At the G0W0@ωB97X-D3(BJ)//ωB97X-D3(BJ) level, gaseous Y(NH2)3 (name: triamidoyttrium) (remark: not checked against measurements) shows a binding energy of occupied level 1, counted from the highest, with levels of like energy grouped of 8.7 eV, a binding energy of occupied level 2, counted from the highest, with levels of like energy grouped of 9.0 eV, a binding energy of occupied level 3, counted from the highest, with levels of like energy grouped of 11.5 eV, a binding energy of occupied level 4, counted from the highest, with levels of like energy grouped of 12.3 eV, a binding energy of occupied level 5, counted from the highest, with levels of like energy grouped of 15.2 eV and a binding energy of occupied level 6, counted from the highest, with levels of like energy grouped of 24.8 eV.
According to HSE06, the (V(C) + Sn(C)) complex in carbon (C) (Fd-3m, no. 227) (charge -1, spin 1/2, about C2h symmetry, nucleus: C with 4 C at 1.52 to 1.56 Å, 1.52 Å from the atom with the most spin, mean of 4 alike) has a ¹³C Fermi contact term a of -8.59 MHz, a b(¹³C) (where A∥ = a + 2b) of 1.31 MHz, a spin density integrated over the atom's Voronoi cell of 0.003 electrons, a s contribution to the site's PAW-sphere spin magnetisation of -0.001 electrons and a p-projected spin magnetization within the atom's PAW sphere of 0.001 electrons.
At the transition-state theory on RPBE with PBEsol's prefactor level, Zr/Pd(111) (single adatom, B step, triangular microfacet) (remark: the same calculation in r2SCAN+rVV10 missed its lab check on barriers; the search for paths was incomplete; the adatom is metastable, as it's lower once it enters or rearranges the surface; a saddle lies slightly off the traced path; the slab's magnetism may be an artefact) shows a step-down hop rate per path at 25 °C of 4.5e-09 s⁻¹, a step-down hop rate per path at 100 °C of 5.9e-05 s⁻¹, a step-down hop rate per path at 250 °C of 2.9 s⁻¹ and a step-down hop rate per path at 400 °C of 1200 s⁻¹.
At the r2SCAN level, a hydroxyl's H at interstitial H (charge +1) in a-InGaZnO4 (cooling rate 3 K/ps) (remark: such values missed their lab check, which had only other elements; a learned potential made the glass; some sites include a lasting rearrangement of the glass) shows an unsigned quadrupolar coupling C_Q of the ²H nucleus, average of the 4 sites where its oxygen atom has bonds to 1 In and 1 Ga of 0.218 MHz.